amorphous InGaZnO4 (cooled at 3 K/ps), In atom (bonded to 5 O; 2.60 Å from the defect) at interstitial H (charge +1; as a hydroxyl; nearest metals Ga at 2.4 Å, In at 2.6 Å, Zn at 2.7 Å, Zn at 2.7 Å and Ga at 2.9 Å)
functional: HSE06 on r2SCAN geometries
remark: such values missed their lab check, which had only other elements; a learned potential made the glass
¹¹⁵In quadrupolar coupling constant C_Q: -298 MHz